{"formula": "gas-phase reaction e + CHF₂CN → CF₂CN + H⁺ + 2e", "case": "parent molecule: difluoroacetonitrile", "xc": "ωB97M-V//ωB97X-D3(BJ)", "thermochemical threshold energy at 0 K [eV]": 17.51}